Task: estimate the HSE06 result for interstitial Fe in monoclinic HfO2 [P2_1/c, #14] (charge -1, spin 1/2, about C1 symmetry, nucleus: O with 4 Hf at 2.18 to 2.26 Å and 1 Fe at 2.20 Å, 2.2 Å from the atom with the most spin).
Answer: smallest-magnitude principal value of the ¹⁷O hyperfine tensor -33.9 MHz, intermediate-magnitude principal value of the ¹⁷O hyperfine tensor -34.9 MHz, principal component of A(¹⁷O) with the largest absolute value -51.6 MHz and core-polarization contribution to the ¹⁷O isotropic hyperfine coupling constant 3.65 MHz

Task: estimate the HSE06 result for a native O interstitial paired with a native O interstitial in alpha-quartz SiO2 (charge -1, spin 1/2, about C1 symmetry, nucleus: O with 1 O at 1.31 Å and 1 Si at 2.03 Å, part of the defect and with the most spin).
Answer: smallest-magnitude principal value of the ¹⁷O hyperfine tensor 43.6 MHz, intermediate-magnitude principal value of the ¹⁷O hyperfine tensor 47.1 MHz, principal component of A(¹⁷O) with the largest absolute value -228 MHz and core-polarization contribution to the ¹⁷O isotropic hyperfine coupling constant 75.2 MHz

Q: What does HSE06 give for substitutional As on the O site in α-Al2O3 [R-3c, #167] (charge 0, spin 1/2, about C2 symmetry, nucleus: O with 4 Al at 1.86 to 2.05 Å, 2.74 Å from the atom with the most spin, mean of 2 alike)?
A: The smallest-magnitude principal value of the ¹⁷O hyperfine tensor is -7.74 MHz, the intermediate-magnitude principal value of the ¹⁷O hyperfine tensor is -7.93 MHz, the principal component of A(¹⁷O) with the largest absolute value is -21.2 MHz and the core-polarization contribution to the ¹⁷O isotropic hyperfine coupling constant is 3.31 MHz.

Task: estimate the HSE06 result for substitutional Sn on the Zr site in monoclinic ZrO2 (charge +1, spin 1/2, about C1 symmetry, nucleus: O with 3 Zr at 2.05 to 2.22 Å, 2.65 Å from the atom with the most spin).
Answer: smallest-magnitude principal value of the ¹⁷O hyperfine tensor 0.25 MHz, intermediate-magnitude principal value of the ¹⁷O hyperfine tensor -0.31 MHz, principal component of A(¹⁷O) with the largest absolute value -42.3 MHz and core-polarization contribution to the ¹⁷O isotropic hyperfine coupling constant 12.0 MHz

Q: What does HSE06 give for a Zn-on-Ga antisite paired with a Ga-on-Zn antisite in InGaZnO4 [P2/m, #10] (Ga and Zn ordered in rows, charge +1, spin 1/2, about C1 symmetry, nucleus: O with 1 Zn at 1.97 Å and 3 In at 2.17 to 2.19 Å, 2.92 Å from the atom with the most spin)?
A: The smallest-magnitude principal value of the ¹⁷O hyperfine tensor is 1.85 MHz, the intermediate-magnitude principal value of the ¹⁷O hyperfine tensor is 2.01 MHz, the principal component of A(¹⁷O) with the largest absolute value is -15.1 MHz and the core-polarization contribution to the ¹⁷O isotropic hyperfine coupling constant is 4.68 MHz.